Computed values

Crystal	System	Functional	Largest force drawing Cl back toward the surface [eV/Å]	Vertical distance risen by Cl at the point of strongest force [Å]	Polar angle of the outgoing velocity as the Cl comes free [deg]	Lateral translational energy of Cl upon detachment from the surface [eV]	E_k(slab) when the Cl gets clear of the surface [eV]	Largest slab-atom displacement at the moment the ejected Cl comes clear [Å]
initially clean Cu(110) with 2.8 Cl atoms added per nm²	recoil ejection of Cl from the surface, outermost Cl atom with 2 Cl-Cu bonds to the surface, 4.061 eV recoil along the outward surface normal, 0.72 nm² cell, 0 K, single trajectory	r2SCAN molecular dynamics	2.10	0.67	3	0.00	0.10	0.15